formula, space group, theory, result
Ag5 F8, C2/m, DFT (r2SCAN), nearest neighbours (Ag–F) 2.05 Å
Tl3SmY2Se6, C2/m, r2SCAN+rVV10, nearest neighbours (Y–Se) 2.87 Å; nearest neighbours (Sm–Se) 2.91 Å; nearest neighbours (Tl–Se) 3.27 Å
Ag2 Ba1 Cl9 Cs3, P-3m1, r2SCAN+rVV10, nearest neighbours (Ag–Cl) 2.56 Å; nearest neighbours (Ba–Cl) 2.94 Å; nearest neighbours (Cs–Cl) 3.66 Å
Cl2 Pd1 Se8, Pbca, r2SCAN+rVV10, nearest neighbours (Se–Se) 2.31 Å; nearest neighbours (Pd–Cl) 2.32 Å